DFT results

Calculations on the initial uptake of bis(ethylbenzene)molybdenum after the inhibitor (dimethylamino)trimethylsilane (100 Pa; a layer with a one-molecule gap in each cell wherever it stays) on clean TiN(100) vs. a-SiO2 with 4.1 OH/nm² (under 10 Pa of precursor) with transition-state theory on r2SCAN+rVV10 (no better than guessing on published processes) (remark: this method missed its lab check on sticking probabilities; first steps on ideal surfaces, not a film's selectivity; one patch of a glass that a learned potential made; the slab has a lower form; this approach missed its lab check on selectivity; uptake on SiO2 is rough; uptake on TiN(100) may be too high) yield a log10(rate on TiN(100) / rate on SiO2) at 250 °C of 18.1.